Calculated properties

Calculations on the amorphous phase of InGaZnO4 (270 K/ps quench) (pristine) with HSE06 on r2SCAN geometries (remark: such values missed their lab check; a learned potential made the glass) yield a mean size of the quadrupole coupling C_Q of ⁶⁷Zn (highest of 8 quenched samples) of 26.9 MHz, a scatter (1σ) of the mean size of the quadrupole coupling C_Q of ⁶⁷Zn (over 8 quenched samples) of 2.4 MHz, a mean size of the quadrupole coupling C_Q of ⁷¹Ga (mean over 8 quenched samples) of 17.4 MHz, a mean size of the quadrupole coupling C_Q of ⁷¹Ga (lowest of 8 quenched samples) of 15.8 MHz, a mean size of the quadrupole coupling C_Q of ⁷¹Ga (highest of 8 quenched samples) of 19.9 MHz and a scatter (1σ) of the mean size of the quadrupole coupling C_Q of ⁷¹Ga (over 8 quenched samples) of 1.2 MHz.